Sn₄Pd₃Ba₂Ge (P4̄m2) was studied in DFT (r2SCAN), where its unscreened Drude plasma frequency ħω_p equals 3.79 eV, its minimum Drude plasma frequency over polarization directions equals 1.82 eV, its lowest bulk plasmon energy equals 11.58 eV, its plasmonic FOM (−Re ε/Im ε) at 633 nm equals 0.64, its percentage of solar radiation absorbed by an opaque slab equals 39 % and its daylight transmittance of a 10 nm film equals 40 %. LaCuAgZn3 (P-6m2) was studied in DFT (r2SCAN), where its wavelength of the reflectance dip equals 600 nm and its reflectance at the dip equals 56 %. SnPd₁₅Mg₄ (P4/mmm) was studied in DFT (r2SCAN), where its Mg–Pd nearest-neighbor distance equals 2.77 angstrom, its minimum Pd–Pd interatomic distance equals 2.77 angstrom and its Pd–Sn nearest-neighbor distance equals 2.80 angstrom. Within DFT (r2SCAN), InY₆P₂Se₃ (C2/m) is found to have a density of electronic states at εF of 0.30 per eV per atom.